{"compound": "LiZnP", "space_group": "F-43m", "system": "(110) surface, 14.2 Å film", "method": "WC", "CBM depth below vacuum [eV]": 2.97}
{"compound": "GdAgS2", "space_group": "R3m, rhombohedral", "system": "(11-20) facet, 8.8 Å film", "method": "DFT-PBE", "CBM depth below vacuum [eV]": 3.83}
{"compound": "fluorite-type BaCl2", "system": "(111) facet, 4.2 Å film", "method": "DFT (LDA)", "CBM depth below vacuum [eV]": 2.16}
{"compound": "hexagonal ZnSe", "system": "(10-10) facet, 13.8 Å film", "method": "LAK", "CBM depth below vacuum [eV]": 3.46, "measured": "ZnSe (F-43m): electron affinity = 4.09 eV (300 K)"}
{"compound": "zincblende GaAs", "space_group": "F-43m, cubic", "system": "(110) facet, 8.0 Å film", "method": "PBEsol+D3(BJ)", "CBM depth below vacuum [eV]": 3.90, "measured": "electron affinity = 4.07 eV (single crystal, (110) face, photoelectric threshold minus gap)"}
{"compound": "K4NaCl5", "space_group": "Immm", "system": "(010) surface, 6.2 Å film", "method": "DFT (LDA)", "CBM depth below vacuum [eV]": 1.66}
{"compound": "ilmenite-type MgSnO3", "space_group": "R-3, rhombohedral", "system": "(11-20) facet, 7.9 Å film", "method": "DFT-PBEsol", "CBM depth below vacuum [eV]": 5.40}
{"compound": "ordered MgS0.2Se0.6Te0.2", "space_group": "Imm2, orthorhombic", "system": "(100) facet, 6.4 Å film", "method": "TPSS", "CBM depth below vacuum [eV]": 3.16}
{"compound": "LiInO2", "space_group": "I41/amd, tetragonal", "system": "(100) facet, 10.8 Å film", "method": "DFT-PBEsol", "CBM depth below vacuum [eV]": 3.65}
{"compound": "Si4H", "system": "2D sheet, with F for the outermost H", "method": "SCAN", "CBM depth below vacuum [eV]": 5.76}
{"compound": "Bi2SSeTe", "space_group": "R3m", "system": "sheet, 3 layers", "method": "PBE+D3", "remark": "doubtful", "CBM depth below vacuum [eV]": 5.58}
{"compound": "HfO2", "system": "(100)-cut slab, about 9 Å thick, with Zr for the outermost Hf", "method": "DFT-PBE", "CBM depth below vacuum [eV]": 2.01}
{"compound": "ordered Sr0.5Ca0.5Zn2P2", "space_group": "C2/m, monoclinic", "system": "(010) facet, 6.0 Å film", "method": "PW91", "CBM depth below vacuum [eV]": 2.86}
{"compound": "NbMoReS6", "system": "neutral S vacancy (next to 2 Mo and 1 Nb) in a sheet, 27-atom cell", "method": "DFT-PBE", "CBM depth below vacuum [eV]": 4.80}
{"compound": "h-MgO", "system": "(10-10) facet, 9.1 Å film", "method": "DFT-PBEsol", "CBM depth below vacuum [eV]": 2.23, "measured": "MgO (rocksalt, Fm-3m): electron affinity = 0.85 eV (300 K)"}
{"compound": "KAuS", "space_group": "Cmcm, orthorhombic", "system": "(100) facet, 6.3 Å film", "method": "DFT-PBEsol", "CBM depth below vacuum [eV]": 2.60}